DFT results

H-adsorbed Ir(111) (θ = 1.3 H/nm², initially adsorbate-free surface), reaction H(g) → H(surface), cell area 0.76 nm² by r²SCAN+rVV10 (remark: this method missed its lab check) => mean energy change of the reaction on going from zero to this coverage -2.96 eV
amorphous SiO2 with 4.1 F per nm², C atom (in CH3; bonded to 3 H, and to Si of the surface) of reacted AlMe3 (split into C2H6Al (on F and O) and CH3 (on Si)), coverage 0.69 per nm² by PBEsol ΔSCF on r²SCAN+rVV10 geometries (remark: its lab check passed, but had no case like this; one small patch, and a learned potential made the glass; the surface is metastable, as it has a lower form; other products may be lower) => C 1s XPS peak position on a binding-energy scale zeroed at the adsorbate-free surface's vacuum level and calibrated with one measured line 290.50 eV
amorphous HfO2 with 6.7 OH per nm², HfCl4 adsorbed on a full inhibitor layer of butylamine (bound by BuNH2 + OH* → C4H10N* + H2O; 4.2 per nm²), less one molecule per cell,, 1.19 nm² cell, gas at 10 Pa by transition-state theory on r²SCAN+rVV10 (remark: not checked against measurements; one patch of a glass that a learned potential made; with estimated vibrations) => base-10 logarithm of the equilibrium fractional coverage of the intact adsorbate at 250 °C, without reactions 0.0
an O vacancy near the interface of SiO2 on 4H-SiC(11-20), 4.9 Å into the amorphous SiO2 from interface 1, at a site bonded to 2 Si by HSE (remark: one site in one model; a metastable level; not converged with the cell's size; this method missed its lab check; includes rebonding) => E_vert(+1 → +2) − EV in 4H-SiC 0.01 eV, E(q = +2, geometry of q = +1) − E(q = +2, relaxed geometry) 2.28 eV, configuration coordinate displacement ΔQ for the +2/+1 transition 18.0 amu^½ Å
O-site N dopant in amorphous InGaZnO (In/Ga/Zn = 1/4/1), Ga–O bond distances of 1.83, 1.87 and 1.97 Å at this oxygen site before the defect is introduced by HSE (remark: a learned potential made the glass; not checked against measurements, and a related check on crystals missed; one site in one model) => transition level (+/-) above Ev 1.67 eV
amorphous In-Zn mixed oxide with a molar In-to-Zn ratio of 1:3, Zn atom (bonded to 4 O; to 5 O without the defect; 2.19 Å from the defect) at interstitial H (charge -1; as a hydroxyl; nearest metals Zn at 2.2 Å, Zn at 2.4 Å, Zn at 2.4 Å, In at 2.6 Å and Zn at 2.7 Å) by HSE06 on r²SCAN geometries (remark: such values missed their lab check; a learned potential made the glass; it may ionize in a larger cell; metals trap two of the electrons, and in HSE06 such forms are almost never as stable as charge +1; includes a lasting rearrangement of the glass) => QCC C_Q for Zn-67 14.5 MHz
PbZnBa (space group #194), r2SCAN lattice parameters and atomic positions by r²SCAN + spin-orbit coupling => product of bulk resistivity and electron mean free path for current along a, with constant mean free path 100 ×10⁻¹⁶ Ω m², ρλ along the c axis at constant λ 191 ×10⁻¹⁶ Ω m², ratio λ/⟨σ⟩ of mean free path to direction-averaged conductivity (constant λ) 119 ×10⁻¹⁶ Ω m²
alpha-Al2O3 (space group R-3c), Li on Al's site, charge -2, no free-carrier scattering, averaged over directions by r²SCAN + T-matrix and Boltzmann transport (remark: this method missed its lab check on dopants that give free carriers; the defect's scattering is probably a little low) => phononic thermal conductivity at 300 K with 1 × 10¹⁷ defects per cubic centimeter 39.5 W/m·K, κ_lat(300 K) at a defect concentration of 1×10¹⁸ cm⁻³ 39.5 W/m·K, κL at 300 K with 1 × 10¹⁹ defects/cm³ 39.0 W/m·K, lattice contribution to the thermal conductivity at 300 K with 1 × 10²⁰ defects per cm³ 35.3 W/m·K, κL at 300 K with 1 × 10²¹ defects/cm³ 23.8 W/m·K
otherwise H-covered Si(001)-2×1 with rebonded SB steps, reaction Si2H6(g) → SiH3* + SiH3* (dissociative adsorption) at two neighbouring rebonded atoms at a step's foot (bare Ge and bare Ge), 4.73 nm² cell by rev-vdW-DF2//r²SCAN+rVV10 (remark: r2SCAN+rVV10 missed its lab check on barriers) => barrier height referenced to the adsorbed state 0.33 eV, ETS relative to separated reactants -0.28 eV, reverse activation barrier Ea(rev) 1.96 eV, overall activation energy, largest rise from any state to a later one 0.33 eV
gas-phase dissociative ionization e⁻ + P(OEt)2 → P(OEt) + OEt⁺ (rearranged) + 2 e⁻ by ωB97M-V//ωB97X-D3(BJ) (remark: not checked against measurements) => thermochemical reaction threshold ΔE(0 K) 9.87 eV
gas-phase reaction GeCl2(OMe2) → GeCl2 + Me2O by CCSD(T)//PBE0-D3(BJ) (remark: not checked against measurements) => BDE_298 64.3 kJ mol⁻¹
rock-salt GaN co-doped with 4.17 at.% Ca and 2.08 at.% Ta (cation basis), fully relaxed, single Ga45Ca2TaN48 SQS by r²SCAN (remark: the same calculation in HSE06 missed its lab check) => calculated band gap (counting any defect levels) 0.99 eV